First-principles data

| crystal | system | theory | remark | net Mo growth per cycle at 100 °C [atoms/nm²] | net Mo growth per cycle at 200 °C [atoms/nm²] | net Mo growth per cycle at 300 °C [atoms/nm²] | net Mo growth per cycle at 400 °C [atoms/nm²] |
|---|---|---|---|---|---|---|---|
| thermal ALD of Mo on Mo(110) from Mo((CH3)3CN)2(N(CH3)2)2, then CH3CH2I, then H2 | doses: 10 Pa for 2 s then 100 Pa for 10 s then 100 Pa for 10 s, with 5 s purges | a mean-field microkinetic model on RPBE//rev-vdW-DF2 (worse than guessing on published processes) | this model missed its lab check; the model has no sink for the precursor's carbon, so any that stays limits growth; no growth of Mo, with solid Mo2C favoured; that may be false, as this functional puts deposition too far uphill | 0.00 | 0.00 | 0.00 | 0.00 |